First-principles data

Ga2AlP3 (C222) was studied in r2SCAN, where its cell volume per atom equals 20 Å³ per atom.